Within r²SCAN on r²SCAN+rVV10 geometries, the adsorbed product of the step O-AlMe(OiPr)* + H → O-Al(OiPr)(CH2)* + H2 (earlier: AlMe2(OiPr) monomer binds at O-H and loses Me as CH4) on SiO2(101) (α-cristobalite, single SiOH: 4.9 nm⁻²) (surface coverage 0.61 nm⁻²) (remark: the product may have lower forms) is found to have a change in the vacuum energy level from the adsorbate-free to the adsorbate-covered surface of -0.16 eV.